Simulation summary

Task: estimate the TM result for monoclinic In$_2$GaAlN$_2$P$_2$ (#6) (remark: doubtful: it includes the strain energy of another functional's geometry).
Answer: energy of mixing from Ga3AlN2P2 and In3AlN2P2 in the R3m structure -12.37 meV/atom